Na3Mn4Te6 (C2/m): calculated and measured properties

### Density
| source | value | notes |
|---|---|---|
| r2SCAN+rVV10 | 4.59 g/cm³ | calculated |
| r2SCAN | 4.44 g/cm³ | calculated |
| lab | 3.952 g/cm³ | single crystal, X-ray density, single-crystal X-ray diffraction |